{"compound": "KBe2F5", "space_group": "P-3, no. 147", "method": "r2SCAN", "net magnetic moment μ [μB per atom]": 0.00}
{"compound": "LiNiSn", "space_group": "F-43m, no. 216", "method": "r2SCAN", "calculated band gap Eg [eV]": 0.00}
{"compound": "tetragonal Tl3PbBr5", "method": "HSE06", "calculated band gap Eg [eV]": 3.50}
{"compound": "Ra2AcSbO6", "space_group": "Fm-3m, no. 225", "method": "r2SCAN", "mass per unit volume [g/cm^3]": 8.57, "E_coh [eV/atom]": 5.36}
{"compound": "Y2NI2F", "space_group": "Pccm, no. 49", "method": "r2SCAN+D4", "mass per unit volume [g/cm^3]": 5.19, "energy above the convex hull of competing phases [meV/atom]": -38}
{"compound": "LiScCo2Ga2", "space_group": "Cmc21, no. 36", "method": "PBEsol", "formation energy from the elements [eV/atom]": -0.37}
{"compound": "MnTeO3", "space_group": "R-3, no. 148", "method": "r2SCAN+U", "mass per unit volume [g/cm^3]": 4.71, "energy above the convex hull of competing phases [meV/atom]": 28}
{"compound": "CsSnBr3", "space_group": "Im-3, no. 204", "method": "HSE06", "calculated smallest direct gap [eV]": 0.92}
{"compound": "Rb2Te", "space_group": "P-1, no. 2", "method": "HSE06", "calculated smallest direct gap [eV]": 1.82}
{"compound": "Sr2Ni3Se2", "space_group": "R-3m, no. 166", "method": "r2SCAN", "mass per unit volume [g/cm^3]": 5.73, "E_coh [eV/atom]": 3.98, "DOS at the Fermi level [per eV per atom]": 0.24}
{"compound": "CsRbH2", "space_group": "R-3m", "method": "r2SCAN+rVV10", "mass per unit volume [g/cm^3]": 3.19, "energy above the convex hull of competing phases [meV/atom]": 7, "E_coh [eV/atom]": 1.85}
{"compound": "BeSbF5", "space_group": "Pnma, no. 62", "method": "r2SCAN+rVV10", "mass per unit volume [g/cm^3]": 3.79, "E_coh [eV/atom]": 4.50}
{"compound": "K2S2O7", "space_group": "C2/c, no. 15", "method": "r2SCAN", "formation energy from the elements [eV/atom]": -1.81, "experimental value": "formation enthalpy = -1986.6 kJ/mol, or -1.8718 eV/atom (298 K)"}
{"compound": "Ti3Fe8Al", "space_group": "P3m1, no. 156", "method": "r2SCAN", "largest local moment [Bohr magnetons]": 2.50, "Js [T]": 1.05, "magnitude of the spin polarization at the Fermi level [%]": 2}
{"compound": "FeNbO4", "space_group": "I41md", "method": "a study of an altermagnet's splitting in HSE06 (with r2SCAN's k-mesh correction)", "average altermagnetic spin splitting (HSE06) [eV]": 0.120}
{"compound": "KMnFeAs2", "space_group": "P42/mmc, no. 131", "method": "r2SCAN", "mass per unit volume [g/cm^3]": 4.37, "E_coh [eV/atom]": 3.41, "DOS at the Fermi level [per eV per atom]": 0.144}
{"compound": "LaScF6", "space_group": "Fm-3m, no. 225", "method": "r2SCAN+U", "cell volume per atom [Å^3/atom]": 20.6}
{"compound": "VAu5Ga2", "space_group": "Pmc21, no. 26", "method": "r2SCAN", "formation energy from the elements [eV/atom]": -0.11}
{"compound": "MgMnF4", "space_group": "P2/c, no. 13", "method": "r2SCAN+U+rVV10", "formation energy from the elements [eV/atom]": -3.39}
{"compound": "KAg3Se2", "space_group": "C2/m, no. 12", "method": "PBE", "mass per unit volume [g/cm^3]": 5.79, "energy above the convex hull of competing phases [meV/atom]": -8, "E_coh [eV/atom]": 2.70, "DOS at the Fermi level [per eV per atom]": 0.01}
{"compound": "K3TiCl2F4", "space_group": "I-4m2", "method": "r2SCAN+U", "calculated smallest direct gap [eV]": 2.02}
{"compound": "KTlCl4", "space_group": "I41/a, no. 88", "method": "HSE06", "calculated smallest direct gap [eV]": 3.65}
{"compound": "Mn2CrSe3", "space_group": "P63/mcm, no. 193", "method": "r2SCAN", "maximum spin polarization of the current over all directions [%]": 0.0, "max. AM spin splitting [eV]": 0.00, "average altermagnetic (AM) splitting of opposite-spin bands [eV]": 0.000, "energy by which the lowest altermagnetic ordering is favored over its best non-AM competitor [meV per magnetic atom]": -8.8}
{"compound": "KBiO2", "space_group": "C2/c, no. 15", "method": "PBE", "mass per unit volume [g/cm^3]": 5.71, "energy above the convex hull of competing phases [meV/atom]": -38, "E_coh [eV/atom]": 3.78}
{"compound": "Fe2Co2RhIr3", "space_group": "P4/mmm, no. 123", "method": "r2SCAN", "largest local moment [Bohr magnetons]": 3.41, "Js [T]": 1.67, "magnitude of the spin polarization at the Fermi level [%]": 58, "min(E_non-FM) − EFM [meV per magnetic atom]": 31}
{"compound": "Al3CrO6", "space_group": "R3, no. 146", "method": "HSE06", "bandgap calculated with the HSE06 hybrid functional [eV]": 5.62}
{"compound": "Fe5Nb2O12", "space_group": "R3, no. 146", "method": "r2SCAN+rVV10", "largest local moment [Bohr magnetons]": 3.80, "Js [T]": 0.22, "magnitude of the spin polarization at the Fermi level [%]": 58, "min(E_non-FM) − EFM [meV per magnetic atom]": -170.3}
{"compound": "Li12O5(O2)", "space_group": "Cmmm, no. 65", "method": "HSE06", "calculated band gap Eg [eV]": 5.81}
{"compound": "Mg5Mn2O8", "space_group": "Immm", "method": "r2SCAN+U", "mass per unit volume [g/cm^3]": 3.95, "energy above the convex hull of competing phases [meV/atom]": 26}
{"compound": "MnFeSe2", "space_group": "Cm, no. 8", "method": "HSE06", "calculated smallest direct gap [eV]": 2.89}
{"compound": "EuSi(PO4)2", "space_group": "P-3, no. 147", "method": "r2SCAN", "mass per unit volume [g/cm^3]": 4.51, "energy above the convex hull of competing phases [meV/atom]": 45, "E_coh [eV/atom]": 5.80}
{"compound": "CaMgNiSn", "space_group": "F-43m", "method": "PBE", "cell volume per atom [Å^3/atom]": 19.8}